{"formula": "(111)-oriented polar orthorhombic Hf₀.₅Zr₀.₅O₂ (space group Pca2_1) between short-circuited (0001)-oriented ruthenium electrodes", "case": "6 cation planes thick, ordered alloy, hcp Ru strained to fit the film, single domain, polarization counted from cubic fluorite, with Ga in place of all the outermost cations and 1/2 O removed for each outermost cation at its top interface, polarized away from the top interface", "xc": "PBEsol on r2SCAN+rVV10 geometries", "remark": "not checked against measurements", "out-of-plane internal field E_int in the film (positive if parallel to the polarization) [MV/cm]": -1.2}
{"formula": "(001)-oriented polar orthorhombic Hf₀.₅Zr₀.₅O₂ (space group Pca2_1) between short-circuited (110)-oriented tungsten electrodes", "case": "8 cation planes thick, ordered alloy, bcc W strained to fit the film, single domain, polarization counted from cubic fluorite, with Sn in place of all the outermost cations at its top interface, polarized toward the top interface", "xc": "LDA on r2SCAN+rVV10 geometries", "remark": "not checked against measurements; an interface reacted", "out-of-plane internal field E_int in the film (positive if parallel to the polarization) [MV/cm]": 3.7}
{"formula": "short-circuited TiN(111)/Pca2_1-Hf₀.₅Zr₀.₅O₂(001)/TiN(111) heterostructure with each electrode terminated by its Ti plane", "case": "8 cation planes thick, ordered alloy, rock-salt TiN strained to the film, abrupt single-domain model, polarization relative to cubic fluorite, Mo in place of the metal of the electrode's first plane at the top interface, polarized away from the top interface", "xc": "RPBE on r2SCAN+rVV10 geometries", "remark": "not checked against measurements; the film became distorted at an interface", "out-of-plane internal field E_int in the film (positive if parallel to the polarization) [MV/cm]": -5.1}
{"formula": "parallel-plate capacitor of wurtzite-type Al₀.₆₇Sc₀.₃₃N(0001) with both Mo(110) plates grounded", "case": "8 cation planes thick, ordered alloy with zigzag chains of the rarer cation, bcc Mo strained to fit the film, abrupt single-domain model, with 1/3 N removed and 1/3 O added for each outermost cation at its top interface, polarized away from the top interface", "xc": "r2SCAN+rVV10", "remark": "not checked against measurements", "out-of-plane internal field E_int in the film (positive if parallel to the polarization) [MV/cm]": 2.1}
{"formula": "shorted capacitor of wurtzite Al0.67Sc0.33N (0001) on Mo(110) and under Ti-ended TiN(111)", "case": "8 cation planes thick, ordered alloy with zigzag chains of the rarer cation, bcc Mo and rock-salt TiN strained to fit the film, abrupt single-domain model, polarized toward the top interface", "xc": "RPBE on r2SCAN+rVV10 geometries", "remark": "not checked against measurements; the top electrode is strained by up to 5.6%", "out-of-plane internal field E_int in the film (positive if parallel to the polarization) [MV/cm]": 3.6}
{"formula": "(001)-oriented polar orthorhombic HfO₂ (space group Pca2_1) between short-circuited (110)-oriented molybdenum electrodes", "case": "8 cation planes thick, bcc Mo strained to fit the film, abrupt single-domain model, polarization counted from cubic fluorite, with 1/2 O added for each outermost cation at its top interface, polarized away from the top interface", "xc": "r2SCAN+rVV10", "remark": "not checked against measurements", "out-of-plane internal field E_int in the film (positive if parallel to the polarization) [MV/cm]": 3.6}
{"formula": "short-circuited TaN(111)/Pca2_1-Hf₀.₅Zr₀.₅O₂(001)/TaN(111) heterostructure with each electrode terminated by its Ta plane", "case": "thickness 8 cation planes, ordered alloy, NaCl-type TaN strained to the film, abrupt single-domain model, cubic fluorite as the polarization reference, top interface with 1/2 additional F per outermost cation, polarization up (toward the top)", "xc": "PBEsol on r2SCAN+rVV10 geometries", "remark": "not checked against measurements; an electrode reconstructed", "out-of-plane internal field E_int in the film (positive if parallel to the polarization) [MV/cm]": -0.6}
{"formula": "short-circuited capacitor of tetragonal P42/nmc ZrO₂(100) with Ta-terminated TaN(111) electrodes", "case": "8 cation monolayers, lattice of the polar phase, pc indices, fourfold axis in the plane, pointing along the polar phase's long axis, NaCl-structure TaN pseudomorphically strained to the film, abrupt interfaces, one domain", "xc": "r2SCAN+rVV10", "remark": "not checked against measurements; an electrode reconstructed", "out-of-plane E-field magnitude inside the film [MV/cm]": 1.2}
{"formula": "ferroelectric orthorhombic (Pca2_1) HfO₂(001) sandwiched between RuAl(110) electrodes under short-circuit conditions", "case": "8 cation layers thick, CsCl-type RuAl strained to match the film, abrupt interfaces, single domain, polarization referenced to cubic fluorite", "xc": "LDA on r2SCAN+rVV10 geometries", "remark": "not checked against measurements", "out-of-plane internal field E_int in the film (positive if parallel to the polarization) [MV/cm]": 3.6}
{"formula": "short-circuited TiN(111)/Pca2_1-ZrO₂(001)/TiN(111) heterostructure with each electrode terminated by its Ti plane", "case": "8 cation planes thick, rock-salt TiN strained to fit the film, abrupt single-domain model, polarization counted from cubic fluorite, with 1/2 O added for each outermost cation at its top interface, polarized toward the top interface", "xc": "RPBE on r2SCAN+rVV10 geometries", "remark": "not checked against measurements", "out-of-plane internal field E_int in the film (positive if parallel to the polarization) [MV/cm]": -2.8}
{"formula": "short-circuited NbN(111)/Pca2_1-HfO₂(001)/NbN(111) heterostructure with each electrode terminated by its Nb plane", "case": "single-domain slab with 8 cation planes, rock-salt-structured NbN strained to match it, abrupt contacts, P = 0 for cubic fluorite", "xc": "LDA on r2SCAN+rVV10 geometries", "remark": "not checked against measurements", "out-of-plane internal field E_int in the film (positive if parallel to the polarization) [MV/cm]": 4.7}
{"formula": "(001)-oriented polar orthorhombic Hf₀.₅Zr₀.₅O₂ (space group Pca2_1) between short-circuited (110)-oriented molybdenum electrodes", "case": "8 cation layers thick, ordered alloy, bcc Mo strained to match the film, abrupt single-domain model, polarization referenced to cubic fluorite, top interface with all outermost cations replaced by Al and 1/2 O removed per outermost cation, polarization pointing toward that interface", "xc": "RPBE on r2SCAN+rVV10 geometries", "remark": "not checked against measurements", "out-of-plane internal field E_int in the film (positive if parallel to the polarization) [MV/cm]": -2.5}